Formula	Symmetry	System	Functional	Remark	Theoretical electronic band gap [eV]	measured
Sr5Si4	-	(010) film, about 7 Å thick, with Ca for the outermost Sr	HSE06	-	0.00	-
Hf4ZnAlN2	P-6m2	(11-20) surface, 4.8 Å film	HSE06	-	0.00	-
TaMnPt2	I4/mmm	(100) surface, 3.9 Å film	HSE03	-	0.00	-
K2YO6I	Fm-3m	(110) surface, 8.7 Å film	HSE06	-	3.12	-
SnNb₄C₂S(11-20)	P-6m2	d_slab = 4.9 Å	HSE06	-	0.00	-
Ge2SnF8	C2/m	sheet, 1 layer	HSE06	-	4.90	-
Fe₂CaSi₂(101)	I4/mmm	d_slab = 3.6 Å	HSE06	-	0.00	-
MnV₁₀(001)	C2/m	d_slab = 14.6 Å	HISS	-	0.00	-
TiCl₃	C2/c	two-dimensional crystal, 2 layers thick	HSE06+D3(BJ)	doubtful: the cells may differ in a second way, such as a distortion that only some of them made, so their differences needn't come from the stated change	2.48	-
Al₂Ga₃As₂P₃	F222	-	HSE06	-	2.08	-
SnO₂(001)	Fd-3m	d_slab = 8.9 Å	HSE06@PBE	-	2.67	SnO2 (phase not stated): band gap = 3.5 eV (approximate value, undoped n-type)
Hg₂Cd₃S₄Se(100)	I-4m2	d_slab = 6.3 Å	LDA	-	0.98	-
NiCoAs	P-62m	-	r²SCAN	-	0.00	-
InNiRuZr(110)	F-43m	d_slab = 4.5 Å	HSE06	-	0.00	-
Mo₃Nb(110)	Fm-3m	d_slab = 8.9 Å	HSE12s	-	0.00	-
GaP	P4₂/mnm	-	r²SCAN	-	1.43	GaP (phase not stated): band gap = 2.26 eV (indirect, p-type)
TiZr₂S₆	C2/m	-	HISS	-	1.78	-
Y₃Te₂Se(110)	I4/mmm	d_slab = 8.9 Å	HSE06	-	0.00	-
Nb4NiP	P4/mcc	(101) surface, 5.8 Å film	HSE06	-	0.00	-
AlCoLa(010)	P2₁/c	d_slab = 8.8 Å	r²SCAN	-	0.00	-
AlBPSb	P3m1	-	HSE06	-	1.28	-
Re₄W₂Ta	I4mm	-	OFR2	-	0.00	-
YIrGa	Pnma	(001) surface, 7.7 Å film	HSE03	-	0.00	-
Rh₅NbMg₄(110)	P4/mmm	d_slab = 8.8 Å	PBEsol	-	0.00	-